Calculated properties

Compound; Space group; Functional; Result
orthorhombic silver difluoride; -; r2SCAN; "conduction-band density-of-states effective mass 11 m0; effective conduction band density of states (300 K) 8.7e+20 per cm³; energy difference from the first conduction band to the next with the same spin 0.00 eV; hole mass 2.4 m0; m*_DOS,h 4.2 m0; valence band effective density of states N_v at 300 K 2.2e+20 per cm³"
Eu₂CN₂Br₂; C2/m, #12; r2SCAN; "conduction-band density-of-states effective mass 1.2 m0; effective conduction band density of states (300 K) 3.2e+19 per cm³; energy difference from the first conduction band to the next with the same spin 0.23 eV; energy separation to the opposite-spin conduction band minimum 0.42 eV; hole mass 19 m0; m*_DOS,h 9.5 m0"
La₂(SO₄)₃ (lanthanum(III) sulfate); R3̄c, #167; r2SCAN; "conduction-band density-of-states effective mass 45 m0; effective conduction band density of states (300 K) 7.5e+21 per cm³; energy separation between the two lowest conduction bands 0.00 eV; hole mass 9.4 m0; m*_DOS,h 15 m0; valence band effective density of states N_v at 300 K 1.5e+21 per cm³"
Hf₂SrF₁₀; C2/c, #15; r2SCAN; "conduction-band density-of-states effective mass 5.5 m0; effective conduction band density of states (300 K) 3.2e+20 per cm³; energy separation between the two lowest conduction bands 0.05 eV; hole mass 13 m0; m*_DOS,h 11 m0; valence band effective density of states N_v at 300 K 8.6e+20 per cm³"
SnCaK₂Br₆; R3, #146; r2SCAN+rVV10; "conduction-band density-of-states effective mass 4.0 m0; effective conduction band density of states (300 K) 2e+20 per cm³; energy separation between the two lowest conduction bands 0.06 eV; hole mass 2.4 m0; m*_DOS,h 2.1 m0; valence band effective density of states N_v at 300 K 7.5e+19 per cm³"
CdMgBaF₆; Imma, #74; r2SCAN; "conduction-band density-of-states effective mass 0.60 m0; effective conduction band density of states (300 K) 1.2e+19 per cm³; energy separation between the two lowest conduction bands 2.43 eV; hole mass 5.1 m0; m*_DOS,h 13 m0; valence band effective density of states N_v at 300 K 1.2e+21 per cm³"
TiY₃Li₃S₈; R3̄m, #166; r2SCAN; "conduction-band density-of-states effective mass 2.1 m0; effective conduction band density of states (300 K) 7.5e+19 per cm³; energy separation between the two lowest conduction bands 0.03 eV; hole mass 1.1 m0; m*_DOS,h 3.3 m0; valence band effective density of states N_v at 300 K 1.5e+20 per cm³"
GdLiFr₂Br₆; Fm3̄m, #225; r2SCAN+rVV10; "conduction-band density-of-states effective mass 27 m0; effective conduction band density of states (300 K) 3.4e+21 per cm³; energy difference from the first conduction band to the next with the same spin 0.05 eV; energy separation to the opposite-spin conduction band minimum 0.93 eV; hole mass 1.7 m0; m*_DOS,h 6.5 m0"
Na2PdSe2; Immm; r2SCAN; "conduction-band density-of-states effective mass 2.1 m0; effective conduction band density of states (300 K) 7.7e+19 per cm³; energy separation between the two lowest conduction bands 3.49 eV; hole mass 1.1 m0; m*_DOS,h 1.1 m0; valence band effective density of states N_v at 300 K 2.8e+19 per cm³"
UInNaCl₆; P3̄1c, #163; r2SCAN+U; "conduction-band density-of-states effective mass 17 m0; effective conduction band density of states (300 K) 1.7e+21 per cm³; energy difference from the first conduction band to the next with the same spin 0.00 eV; energy separation to the opposite-spin conduction band minimum 0.93 eV; hole mass 1.5 m0; m*_DOS,h 0.90 m0"
C₁₀H₁₁F₃O₂S; P2₁, #4; r2SCAN+rVV10; "conduction-band density-of-states effective mass 3.3 m0; effective conduction band density of states (300 K) 1.5e+20 per cm³; energy separation between the two lowest conduction bands 0.26 eV; hole mass 4.0 m0; m*_DOS,h 4.5 m0; valence band effective density of states N_v at 300 K 2.4e+20 per cm³"
EuFrBr₃; Cmcm, #63; r2SCAN+rVV10; "conduction-band density-of-states effective mass 0.55 m0; effective conduction band density of states (300 K) 1e+19 per cm³; energy difference from the first conduction band to the next with the same spin 0.02 eV; energy separation to the opposite-spin conduction band minimum 0.29 eV; hole mass 35 m0; m*_DOS,h 25 m0"